Simulation summary

We ran r²SCAN on Na3BO3 (P21/c) and found that its bulk modulus is 57 GPa.